Calculated properties

- individual Rh adatom on a one-atom-thick Ir overlayer lattice-matched to its Rh(111) substrate: RPBE (remark: not checked against measurements; the added element's arrangement is assumed) minimum activation energy for surface diffusion by hopping 0.217 eV
- adsorbed Cu monomer on I-modified Co(0001) (¼ ML I): RPBE (remark: not checked against measurements; a lower route may have been missed; the added element's arrangement is assumed) minimum activation energy for surface diffusion by hopping 0.362 eV
- single W adatom on a 1-ML pseudomorphic Re overlayer on Ru(0001): r²SCAN+rVV10 (remark: not checked against measurements; the added element's arrangement is assumed) minimum activation energy for surface diffusion by hopping 0.513 eV
- isolated Cu adatom on Mo(110) whose top layer contains Pb at a fraction of 1/4: r²SCAN+rVV10 (remark: not checked against measurements; the added element's arrangement is assumed) minimum activation energy for surface diffusion by hopping 0.784 eV
- single Cu adatom on Cu(100) at an I coverage of 0.25 ML: r²SCAN+rVV10 (remark: not checked against measurements; the added element's arrangement is assumed) minimum activation energy for surface diffusion by hopping 0.483 eV
- a single Ru adatom on Au(100): r²SCAN+rVV10 (remark: this method missed its lab check on barriers; the adatom is metastable, as it's lower once it enters or rearranges the surface) minimum activation energy for surface diffusion by hopping 1.147 eV, E_a for exchange with a surface atom 0.271 eV
- one adsorbed Ti atom on an W(110) substrate: r²SCAN+rVV10 (remark: this method missed its lab check on barriers) minimum activation energy for surface diffusion by hopping 0.493 eV
- one adsorbed Au atom on an Pt(111) substrate: DFT (PBEsol) (remark: the same calculation in r2SCAN+rVV10 missed its lab check on barriers) minimum activation energy for surface diffusion by hopping 0.208 eV
- Au/β-Si3N4(0001) (single adatom, clean surface): r²SCAN+rVV10 (remark: this method missed its lab check on barriers; the surface is metastable, as it has a lower form) minimum activation energy for surface diffusion by hopping 1.615 eV
- one adsorbed Sn atom on an Ag(111) substrate: RPBE (remark: the same calculation in r2SCAN+rVV10 missed its lab check on barriers) minimum activation energy for surface diffusion by hopping 0.040 eV
- one adsorbed Rh atom on an Ta(110) substrate: r²SCAN+rVV10 (remark: this method missed its lab check on barriers) minimum activation energy for surface diffusion by hopping 0.626 eV
- Ru/ZrN(100) (single adatom, bare surface): RPBE (remark: the same calculation in r2SCAN+rVV10 missed its lab check on barriers; the program warned about an electronic state) minimum activation energy for surface diffusion by hopping 1.195 eV